Task: estimate the r2SCAN result for alpha-Al11La3.
Answer: volume 21.0 Å³ per atom

Task: estimate the HSE06 result for SnAg3P7 (No. 11).
Answer: BTE-calculated κ_latt in the direction of easiest heat flow at 300 K (DFT-HSE06) 3.07 W/(m K)